Calculations on monoclinic Mg2BaSb2 (space group C2/c, no. 15) with hybrid DFT (HSE06) yield a theoretical widest DOS gap near the Fermi level E_F of 1.730 eV and a theoretical HOMO-LUMO energy gap ΔE_HL of 1.730 eV.
With r2SCAN+rVV10, we obtain for S substituting for F in LuF3 (space group Pm-3m) (1 in 24) a total spin magnetic moment of the cell of 1 μ_B and a max. atomic spin moment m_s of 0.741 μ_B.
With PBEsol+DMFT, we obtain for a sheet of TaNi2Te2 (space group Pnma) (1 layer) a largest lasting magnetic moment of any d shell in the paramagnetic regime of 0.058 μ_B, a maximum instantaneous local moment of a d shell of 1.014 μ_B and a mass enhancement factor of 1.175.
Calculations on orthorhombic InZnNO (space group Pmc2_1, no. 26) with HSE12s yield a theoretical widest DOS gap near the Fermi level E_F of 1.345 eV and a theoretical HOMO-LUMO energy gap ΔE_HL of 1.345 eV.
Calculations on the (100) surface of Pt2Ni (space group I4/mmm) (5.4 Å film) with hybrid DFT (HSE06) yield an average DOS within approximately ±0.2 eV of the Fermi level of 0.342 states/eV per atom, a spin polarisation in the vicinity of the Fermi level of 22.76 % and a max. atomic spin moment m_s of 1.454 μ_B.
Calculations on orthorhombic Cd3PbSe2Te2 (space group Amm2, no. 38) with PET-OMat-S (machine-learned potential) yield a V/N of 33.7 Å3/atom.
With PBEsol+SOC, we obtain for the neutral manganese vacancy in monoclinic MnTiO4 (space group P2/c, no. 13) (24-site supercell) (remark: not the ground state) a total spin magnetic moment of the cell of 4.997 μ_B, a max. atomic spin moment m_s of 2.438 μ_B and a max. abs. orbital moment on a single atom of 0.026 μ_B.
Calculations on neutral interstitial nickel in tetragonal ZnNiAs (space group P4/nmm, no. 129) (24-site supercell) with DFT (LDA) yield an average DOS within approximately ±0.4 eV of the Fermi level of 0.471 states/eV per atom.
Calculations on a sheet of SnGeBi4Te8 (space group P2/m) (1 layer) with DFT (r2SCAN) yield an electron affinity (EA) of 4.17 eV.
Calculations on lead substituting for indium in tetragonal InIr4Ti3 (space group P4/mmm, no. 123) (1-in-4 replacement) with MS-PBEl yield an average DOS within approximately ±0.4 eV of the Fermi level of 0.592 states/eV per atom.
Calculations on scandium substituting for platinum in tetragonal AlCuPt2 (space group P4/mmm, no. 123) (1-in-16 replacement) with DFT (r2SCAN) yield an average DOS within approximately ±0.4 eV of the Fermi level of 0.278 states/eV per atom.
Calculations on tungsten substituting for indium in CuAu-type copper indium disulfide (1-in-8 replacement) with BLYP yield a total spin magnetic moment of the cell of 1 μ_B and a max. atomic spin moment m_s of 0.663 μ_B.
Calculations on a (100)-oriented surface of tetragonal PtCo3 (space group I4/mmm, no. 139) (t_film = 5.4 Å) with HSEsol (remark: doubtful: the cells may be in different spin or electronic states, so their differences needn't come from the stated change) yield an average DOS within approximately ±0.2 eV of the Fermi level of 0.349 states/eV per atom, a spin polarisation in the vicinity of the Fermi level of -30.48 % and a max. atomic spin moment m_s of 2.291 μ_B.
Calculations on Zn substituting for Bi in Bi2Ge3O9 (space group P63/m) (1 in 4) with DFT (r2SCAN) yield a length of lattice vector a of 6.929 Å, a unit-cell parameter c of 10.04 Å, a mean distance between the dopant and its 3 nearest neighbours of 1.917 Å and a lattice volume change on a per-atom basis of -0.719 %.
Calculations on orthorhombic Ga2NiLu (space group Cmcm, no. 63) with DFT (PBEsol) yield a bulk elastic modulus of 113 GPa.
Calculations on a neutral tin-on-tellurium antisite defect (7-fold site) in monoclinic Sn2BaCs2Te4 (space group C2/m, no. 12) (27-site supercell) with r2SCAN+D3(BJ)-ATM yield a total spin magnetic moment of the cell of 2 μ_B and a max. atomic spin moment m_s of 0.647 μ_B.
With SOGGA, we obtain for a (110)-oriented surface of monoclinic GaLa3O (space group C2/m, no. 12) (t_film = 12.4 Å) (remark: doubtful: it includes the strain energy of another functional's geometry) a surface formation energy of 0.94 J m⁻².
Calculations on Cd substituting for Ga (site 2 of 4) in Ga4Se3S (space group P-6m2) (3.12% Cd) with DFT (LDA) (remark: doubtful) yield a total spin magnetic moment of the cell of 0.000 μ_B and a max. atomic spin moment m_s of 0.000 μ_B.
With TPSS, we obtain for cadmium substituting for gallium in rhombohedral VGa3O7 (space group R3m, no. 160) (1-in-9 replacement) a total spin magnetic moment of the cell of 1 μ_B and a max. atomic spin moment m_s of 0.205 μ_B.
Calculations on indium substituting for zirconium in Ruddlesden-Popper ZrBa2O4 (1-in-5 replacement) with DFT (r2SCAN) yield a length of lattice vector a of 4.205 Å, a unit-cell parameter c of 13.44 Å, a mean distance between the dopant and its 6 nearest neighbours of 2.162 Å and a lattice volume change on a per-atom basis of 0.160 %.
With DFT (r2SCAN), we obtain for tantalum substituting for titanium (site 2 of 2) in tetragonal VTi3Zr2C6 (space group P4/mmm, no. 123) (1-in-12 replacement) an average DOS within approximately ±0.4 eV of the Fermi level of 0.269 states/eV per atom.
Calculations on a (100)-oriented surface of tetragonal PtCo2Mo (space group I-4m2, no. 119) (t_film = 5.5 Å) with hybrid DFT (HSE06) yield an average DOS within approximately ±0.2 eV of the Fermi level of 0.322 states/eV per atom, a spin polarisation in the vicinity of the Fermi level of -9.13 % and a max. atomic spin moment m_s of 2.281 μ_B.
Calculations on a (111)-oriented surface of cubic Al2Y6C (space group Fm-3m, no. 225) (t_film = 16.6 Å) with HISS yield an electron work function of 3.71 eV.
With vdW-DF-cx, we obtain for copper substituting for platinum in a sheet of PdPtTe3S (1-in-4 replacement) (remark: doubtful: it includes the strain energy of another functional's geometry) a substitution energy of 1.01 eV.